Simulation summary

compound & system & functional & remark & segregation energy relative to the equivalent site in bulk NiAl (negative if bound), most stable site [eV] \\
\hline
P substituting for Ni at the Σ7 (321)[-111] symmetric tilt grain boundary in CsCl-type NiAl & 1.09 solute atoms per nm² & PBEsol & not checked against measurements & -1.49 \\